Simulation summary

According to optB88-vdW, Mn2Ni2N (manganese nickel nitride) [Cmmm] (pressure: 6 GPa) has a DOS within ~0.2 eV of EF of 0.741 states/eV per atom, a spin polarization near the Fermi level of -26.95 % and a max. atomic spin moment ms of 2.569 μ_B.
At the PBE level, Ti3LaB (titanium lanthanum boride) [Pm-3m] (remark: doubtful) shows a DOS within ~0.2 eV of EF of 1.324 states/eV per atom.
At the PBEsol level, rock salt lutetium monotelluride [Fm-3m] shows a DOS within ~0.2 eV of EF of 0.526 states/eV per atom and a Fermi-surface average of vF of 8.519 10⁵ m/s.
According to PBEsol, Mn6CuZnN2 (manganese copper zinc nitride) [P4/mmm] has a DOS within ~0.2 eV of EF of 0.969 states/eV per atom, a spin polarization near the Fermi level of -10.12 % and a max. atomic spin moment ms of 1.285 μ_B.
According to PBEsol, CsCl-type LuAu has a DOS within ~0.2 eV of EF of 0.480 states/eV per atom, a Fermi-surface average of vF of 7.190 10⁵ m/s, a polarization-averaged intraband plasma energy of 5.878 eV and an orientation-averaged ρλ product of 11.45 10⁻¹⁶ Ω m².
At the PBE+D3(BJ) level, L10 AuCu shows a DOS within ~0.2 eV of EF of 0.320 states/eV per atom.
According to PW91, BaNi2As2 [I4/mmm] (at 20 GPa) has a DOS within ~0.2 eV of EF of 0.525 states/eV per atom.
According to PBEsol, TaRe [Cmmm] (+1% uniaxial strain along [010]) has a DOS within ~0.2 eV of EF of 0.517 states/eV per atom, a Fermi-surface average of vF of 6.854 10⁵ m/s, an E_strain of 1.638 meV per atom and a tension-positive uniaxial stress of 3.136 GPa.
At the PBE level, Mo2Ru2CN3 [P3m1] shows a DOS within ~0.2 eV of EF of 0.838 states/eV per atom.
According to PBEsol, a sheet of ZrSnTe4 (+0.8% biaxial strain in its plane) (remark: doubtful) has a DOS within ~0.2 eV of EF of 0.327 states/eV per atom.
At the LDA level, PbGe3 (lead germanide) [R3m] (in the unit cell of SnGe3) shows a DOS within ~0.2 eV of EF of 0.082 states/eV per atom.
According to PBE, Nb3CP2 [R32] has a DOS within ~0.2 eV of EF of 0.682 states/eV per atom.